DFT results

## wurtzite (2H) GaN layer 10 µm thick with a dopant density of 6 × 10^15 cm^-3
Golden-rule ionisation rates on PBE orbitals with energies corrected to HSE06 results
E_th,h: 4.49 eV